DFT results

[transition-state theory on r2SCAN+rVV10] bare Pt(111), reaction C2H5O* → C2H4O + H* at a full inhibitor layer of ethanol (bound by EtOH → C2H5O* + ½ H2; 4.2 per nm²), 1.67 nm² cell (remark: this method missed its lab check on layers' densities and losses; other bonds change too): log10 of the rate constant of desorption of the gaseous product in s⁻¹ (250 °C) = 10.2
[transition-state theory on rev-vdW-DF2//r2SCAN+rVV10] OH- and NH-terminated β-Si3N4(0001) (6.0 OH/nm², 6.0 NH/nm²), bis(2,4-dimethylpentadienyl)ruthenium adsorbed, 1.50 nm² cell, gas at 10 Pa (remark: not checked against measurements; the slab has a lower form): log10 of the equilibrium fractional coverage by the intact molecule, ignoring reactions (250 °C) = -7.4